DFT results

PBE predicts that Ba3Ni4Sb6 [C2/m] has a computed band-gap energy of 0.00 eV.